Simulation summary

HSE predicts that W₄S₅Te₃ (space group Cm) has a calculated energy gap of 1.1 eV. GGA-PBEsol gives a neutral C interstitial in CoNi2S4 (space group I41/amd) (28-atom cell) a max. displacement of host atoms of 1.238 angstrom. rSCAN gives a neutral vacant Sc site (Va_Sc) (site 2 of 5) in Sc-Zr compound ScZr (space group P3m1) (40-atom cell) a N(E) within ~0.4 eV of EF of 1.325 states/eV per atom. GGA-PBEsol predicts that AsP₂N₅ (space group Cm) has a cell volume per atom of 10 A^3/atom. GGA-PBEsol gives a (100)-oriented TiZrGe₂Si₂ surface (space group C2) (4.4 Å film) an average nearest-neighbour interatomic distance of 2.530 angstrom, a distance between the top and bottom atomic planes of the slab of 2.848 angstrom and a shortest interatomic distance of 2.494 angstrom. WC predicts that the (11-20) surface of MgZnO2 (space group P3m1) (9.8 Å film) has an E_vac − E_VBM of 5.8 eV. PBEsol+D3 gives the (112̄0) surface of BiSb (bismuth antimonide) (space group R3m) (8.9 Å film) an E_vac − E_VBM of 4.4 eV. PBE0@PBE gives a (0001)-oriented phenacite-type germanium nitride surface (7.7 Å film) a calculated energy gap of 2.9 eV. r²SCAN gives the (11-20) surface of NaCrSe2 (space group R-3m) (3.7 Å film) a surface energy per unit area of 0.6 J m⁻². PW91 gives a (100) film of Pt2GeSi (about 7 Å thick ({110} on the underlying tetragonal axes), with Ta for the outermost Ge) a N(E) within ~0.2 eV of EF of 0.427 states/eV per atom. mBJ predicts that a N atom occupying an O lattice site (N_O) in Al₂O₃ (alumina) (space group R3̄) (1 in 24) has a net magnetic moment of the simulation cell (spin only) of 1 Bohr magnetons and a largest single-site spin moment (m_max) of 0.579 Bohr magnetons. HSE06@PBE gives In2GaP3 (space group Imm2) a calculated energy gap of 1.7 eV.